Computed values

α-cristobalite SiO2(101) with 4.9 single silanols per nm², reaction O-Sn(NMe2)(OH)2* + H2O → O-Sn(OH)3* + HNMe2 (co-reactant's ligand exchange; following O-H* + Sn(NMe2)4 → O-Sn(NMe2)3* + HNMe2 and then O-Sn(NMe2)3* + H2O → O-Sn(NMe2)2(OH)* + HNMe2 and then O-Sn(NMe2)2(OH)* + H2O → O-Sn(NMe2)(OH)2* + HNMe2; the grafted Sn is bonded to one O of the surface), 1.63 nm² cell / HSE06-D3(BJ)//r²SCAN+rVV10 with a CCSD(T) cluster correction (remark: not checked against measurements) / adsorption energy before reaction (negative if bound): -0.63 eV / reaction energy (from the separated reactants to the separated products): -0.01 eV / reaction energy (from the separated reactants to the adsorbed products, before desorption): -1.30 eV / desorption energy of the gaseous product: 1.30 eV